[vdW-DF-C09] cubic double perovskite strontium chromium rhenium oxide (remark: doubtful): density of states within about 0.2 eV of the Fermi level = 0.510 states/eV per atom